{"compound": "Hf2N3Sc", "space_group": "P-3m1", "method": "r²SCAN+SOC", "remark": "doubtful: it includes the strain energy of another functional's geometry", "formation energy from the elements [eV/atom]": -2.0}
{"compound": "Au3LuPd", "space_group": "Cm", "method": "HSE06 hybrid DFT", "remark": "doubtful: it includes the strain energy of another functional's geometry", "formation energy from the elements [eV/atom]": -0.7}
{"compound": "GeNi3Pd2Si3", "space_group": "Amm2", "method": "r2SCAN meta-GGA", "formation energy from the elements [eV/atom]": -0.3}
{"compound": "Ruddlesden-Popper Ba2O4Sn", "space_group": "I4/mmm", "method": "DFT (PBEsol)", "formation energy from the elements [eV/atom]": -2.5}